| Compound | Symmetry | Case | Theory | Remark | Energy of formation [eV] |
|---|---|---|---|---|---|
| SnGe9Si2 | P3m1 | neutral Ge-on-Si antisite (site 1 of 2), 36-atom cell, from the pure elements | SCAN | doubtful: it includes the strain energy of another functional's geometry | -0.11 |
| rhombohedral TiCrC2 (titanium chromium carbide) | R-3m | neutral point defect V_Cr, 28-atom cell, chemical potentials of the pure elements | r²SCAN | - | 4.50 |
| trigonal Ge5Si2C | P3m1 | neutral point defect V_C, 32-atom cell, chemical potentials of the pure elements | GGA-PBE | doubtful: it includes the strain energy of another functional's geometry | -2.06 |
| ZrTi3Si8 | Amm2 | neutral Zr-on-Ti antisite (site 1 of 2), 36-atom cell, from the pure elements | r²SCAN | - | -0.04 |
| tetragonal Hf2Ge (hafnium germanide) | I4/mcm | neutral point defect V_Hf, 24-atom host supercell, Hf-rich regime | GGA-PBEsol | - | 4.23 |
| TiNbAl6 | C2/m | neutral Ti-on-Al antisite (next to 8 Al, 3 Nb and 1 Ti), 24-atom cell, from the pure elements | GGA-PBE | doubtful: it includes the strain energy of another functional's geometry | 0.99 |
| Ga5AlN4P2 | P3m1 | neutral Ga vacancy (site 1 of 5), 36-atom cell, from the pure elements | PW91 | doubtful: it includes the strain energy of another functional's geometry | -0.38 |
| monoclinic MgHfTa2O8 (magnesium hafnium tantalum oxide) | P2 | neutral point defect V_Ta (site 1 of 2), 24-atom cell, chemical potentials of the pure elements | PET-OMat-S+D3(BJ) (machine-learned potential) | - | 17.95 |
| Al3InN4 | P-43m | neutral N vacancy, 32-atom cell, from the pure elements | MACE-MPA-0+D3(BJ) (machine-learned potential) | - | 3.56 |
| tetragonal Co | I4/mmm | neutral point defect H_i, referenced to the elemental phases, 27 atoms per supercell, biaxial ε∥ = +2.4% in (001) | SevenNet-0 (machine-learned potential) | - | -0.28 |
| GeIn2Te4 | - | neutral In-on-Ge antisite in a sheet, 28-atom cell, from the pure elements | PET-MAD-S 1.6 (machine-learned potential) | doubtful: the cell's symmetry or starting geometry may have kept it from a lower structure | -0.94 |
| Al2PSb | P-4m2 | neutral Al-on-P antisite, 32-atom cell, from the pure elements | GGA-PBE | - | 2.89 |
| rhombohedral NaYS2 (sodium yttrium sulfide) | R-3m | neutral point defect V_Y, 28-atom cell, chemical potentials of the pure elements | GGA-PBE | doubtful: it includes the strain energy of another functional's geometry | 9.68 |
| trigonal Ge2Si | P3m1 | neutral point defect V_Ge (site 7 of 8), 48-atom host supercell, Ge-rich regime | DFT-LDA | doubtful: it includes the strain energy of another functional's geometry | 2.30 |
| L10 PdPt | P4/mmm | neutral Pt vacancy, 32-atom cell, Pd-rich | MACE-MPA-0 (machine-learned potential) | - | 1.25 |
| tetragonal intermetallic LiPt6Pd | P4/mmm | neutral point defect V_Li, 32-atom cell, chemical potentials of the pure elements | PET-OMAD-S (machine-learned potential) | - | 2.41 |